{"compound": "orthorhombic La4GeP2(010) slab", "space_group": "Cmcm", "system": "t_film = 13.7 Å", "method": "PBEsol", "surface energy γ [J/m²]": 1.20}
{"compound": "hexagonal MnNiSn(10-10) slab", "space_group": "P6_3/mmc", "system": "t_film = 11.2 Å", "method": "PBEsol", "surface energy γ [J/m²]": 1.64}
{"compound": "tetragonal Ti2Ni(001) slab", "space_group": "I4/mmm", "system": "t_film = 14.4 Å", "method": "PBEsol", "surface energy γ [J/m²]": 2.59}
{"compound": "orthorhombic Co6Al5Ge(010) slab", "space_group": "Cmmm", "system": "t_film = 6.0 Å", "method": "HSE06", "remark": "doubtful: it includes the strain energy of another functional's geometry", "surface energy γ [J/m²]": 1.99}
{"compound": "tetragonal Ni4S(001) slab", "space_group": "P-42_1c", "system": "t_film = 5.0 Å", "method": "MS1", "remark": "doubtful: it includes the strain energy of another functional's geometry", "surface energy γ [J/m²]": 1.29}
{"compound": "AgCu4Al2", "space_group": "I4/mmm", "system": "(100) surface, 6.0 Å film", "method": "vdW-DF2", "remark": "doubtful: it includes the strain energy of another functional's geometry", "surface energy γ [J/m²]": 1.18}
{"compound": "orthorhombic MgLa2Co2(010) slab", "space_group": "Immm", "system": "t_film = 11.4 Å", "method": "AM05", "remark": "doubtful: it includes the strain energy of another functional's geometry", "surface energy γ [J/m²]": 1.12}
{"compound": "monoclinic CuIn2Se3Cl(010) slab", "space_group": "Cm", "system": "t_film = 6.1 Å", "method": "PBEsol", "surface energy γ [J/m²]": 0.45}
{"compound": "trigonal Co4NiCu(11-20) slab", "space_group": "P3m1", "system": "t_film = 7.4 Å", "method": "HSE06", "remark": "doubtful: it includes the strain energy of another functional's geometry", "surface energy γ [J/m²]": 1.58}
{"compound": "Ag2InGaTe4", "space_group": "I-42m", "system": "(100) surface, 6.3 Å film", "method": "r²SCAN", "surface energy γ [J/m²]": 0.44}
{"compound": "hexagonal VPdS2(11-20) slab", "space_group": "P-6m2", "system": "t_film = 6.1 Å", "method": "r²SCAN", "surface energy γ [J/m²]": 1.10}
{"compound": "monoclinic TiTaO4(001) slab", "space_group": "P2/c", "system": "t_film = 7.5 Å", "method": "HSE06", "remark": "doubtful: it includes the strain energy of another functional's geometry", "surface energy γ [J/m²]": 1.50}